Calculated properties

| Crystal | Symmetry | Theory | Remark | net magnetic moment μ [μ_B/atom] |
|---|---|---|---|---|
| HfTi2N4 | P4122 | r2SCAN meta-GGA | - | 0.0 |
| AuBO2 | P21 | r2SCAN meta-GGA | - | 0.0 |
| cubic Ba₂SrSeO₆ | Fm3̄m | r2SCAN meta-GGA | - | 0.0 |
| orthorhombic CsAgBr₂ | Cmcm | r2SCAN meta-GGA | - | 0.0 |
| monoclinic Sc₂Pd₅Bi₃ | C2/c | r²SCAN+rVV10 | - | 0.0 |
| C4N5S3 | P-1 | r²SCAN+rVV10 | - | 0.0 |
| post-spinel NaMn₂O₄ | - | r²SCAN+U | - | 1.0 |
| trigonal ZnHfRuO₆ | P321 | r2SCAN meta-GGA | the magnetic order is undecided | 0.2 |
| TbTiVN4 | Cmc21 | r2SCAN meta-GGA | 4f moments left out | 0.0 |
| monoclinic Fe₃GaO₆ | C2/c | HSE06 hybrid DFT | - | 0.2 |
| monoclinic Mo₆Co₅Si₇ | C2/m | r2SCAN meta-GGA | - | 0.0 |
| triclinic Pb₄Fe₃ScO₄(BO₃)₄ | P1̄ | r²SCAN+U+rVV10 | - | 0.2 |
| tetragonal Rh₅As₂ | P4/nmm | r²SCAN+rVV10 | the magnetic order is undecided | 0.0 |
| RuNbO5 | P21/c | HSE06+D3 | - | 0.0 |
| monoclinic BaCoGaN₂ | C2/c | r2SCAN meta-GGA | - | 0.0 |
| rhombohedral Cr₄Co₇Ga₃ | R3̄m | r2SCAN meta-GGA | the magnetic order is undecided | 0.9 |